Computed values

Calculations on a neutral Nb vacancy (site 2 of 2) in Ca2Nb3O8 (space group C2/m) (26-atom cell, from the pure elements) with r2SCAN+rVV10 (remark: doubtful: a missing or small moment may come from starting with too little spin, or none) yield an E$_{f}$ of 0.35 eV.
With PBEsol, we obtain for tetragonal NbLaPO (space group P4/nmm) an E$_{form}$ of -2.04 eV atom⁻¹.